DFT results

Sb₂Se₃ (Pnma), two-dimensional crystal, 1-layer-thick film by PBE0@PBE => electron affinity (EA) 3.84 eV [measured: Sb2Se3 (Pnma): electron affinity 4.15 eV]
Ba₂SrSn₃O₉ (P3̄m1), N on the O site (4-fold site), 1/18 substitution by DFT (LDA) => net spin magnetic moment per cell 1 Bohr magnetons, largest local spin magnetic moment μ_spin 0.491 Bohr magnetons
Al₄BSb₃As₂ (Cm) by DFT-PBEsol => V/N 24.3 Å3/atom
Zr4C3N (R-3m), (11-20) surface, 8.3 Å film by DFT (LDA) => work function φ 3.73 eV
NbSe₂ (P6₃/mmc) by DFT-PBEsol => density of states N(E) averaged over approximately EF ± 0.2 eV 0.915 states/eV per atom
beta-Si₃N₄, neutral N vacancy (site 2 of 2), supercell of 28 atoms, under nitrogen-rich conditions by DFT-PBEsol => defect formation enthalpy ΔHf 5.55 eV
SrSnP (P4/nmm), (100) surface, 6.5 Å film by DFT-r2SCAN (remark: doubtful: it includes the strain energy of another functional's geometry) => surface energy γ 0.73 J m-2
InGa2Se3 (Cm) by PET-OMat-S+D3(BJ) (machine-learned potential) => heat of formation -0.52 eV per atom
Cu₇AuAg₄Sn₄ (P4̄3m) by PET-OMat-S (machine-learned potential) => V/N 16.6 Å3/atom
alpha-Ti, substitutional Mo, 1/36 substitution by DFT-PBE => unit-cell parameter a 2.930 Å, lattice constant c 4.661 Å, avg. dopant–NN distance (12 neighbors) 2.890 Å, atomic volume change ΔΩ/Ω0 -0.365 %
LuAlO₃ (R3̄c) by DFT-PBE => theoretical density 8.264 g/cm^3, average distance from each atom to its closest neighbor 1.955 Å, unit-cell parameter a 5.254 Å, lattice constant c 12.61 Å [measured: LuAlO3 (perovskite, Pnma): density 8.34 g/cm³ (single crystal)]
awaruite (Ni₃Fe), (111) facet, 6.1 Å thick by vdW-DF-cx => net magnetic moment μ 1.26 Bohr magnetons per atom
6R-CaSi2 (R-3m), (11-20) surface, 7.7 Å film by RPBE => work function φ 3.16 eV
HfSnSe₄ (C2/m) by PBE+D3(BJ) => unit-cell parameter a 13.95 Å, b-axis length 3.771 Å, lattice constant c 13.16 Å, theoretical density 6.736 g/cm^3, average distance from each atom to its closest neighbor 2.672 Å, lattice parameter β (conventional cell) 119.1 °
(112̄0)-oriented Ga₅P₂As₃ surface (R3m), 6.0 Å thick by DFT (LDA) => E_vac − E_VBM 5.28 eV
(100)-oriented LiLaTiO₄ surface (P4/nmm), 5.6 Å thick by PBEsol+U => E_vac − E_VBM 4.49 eV
Ga₂AlN₃ (I4̄m2), Ge on the N site (next to 4 Ga), 1/15 substitution by DFT-PBEsol => unit-cell parameter a 3.227 Å, lattice constant c 13.41 Å, avg. dopant–NN distance (4 neighbors) 2.279 Å, atomic volume change ΔΩ/Ω0 5.240 %
Lu₄IrCuZn₂ (R3̄m) by DFT-r2SCAN => unit-cell parameter a 4.807 Å, lattice constant c 23.55 Å, theoretical density 11.48 g/cm^3, average distance from each atom to its closest neighbor 2.919 Å, minimum interatomic distance 2.901 Å
InI (Cmcm), (001) surface, 11.7 Å film by DFT-r2SCAN => electron affinity (EA) 3.43 eV
(112̄0)-oriented InGaPAs surface (R3m), 6.1 Å thick by DFT (LDA) => E_vac − E_VBM 5.30 eV
β-Ga2O3 (C2/m), (100) surface, 17.9 Å film by DFT-PBE (remark: doubtful: it includes the strain energy of another functional's geometry) => surface energy γ 0.49 J m-2
(001)-oriented SnSTe surface (F4̄3m), 5.6 Å thick by DFT-PBEsol => work function φ 4.74 eV
Ta₂Si (I4/mcm), neutral N interstitial defect, supercell of 24 atoms, under tantalum-rich conditions by DFT-r2SCAN => defect formation enthalpy ΔHf -0.22 eV
(112̄0)-oriented SnGe₄STe₄ surface (R3m), 4.2 Å thick by DFT-PBE => average distance from each atom to its closest neighbor 2.713 Å, separation of the film's two opposite outermost atomic planes 2.283 Å, minimum interatomic distance 2.445 Å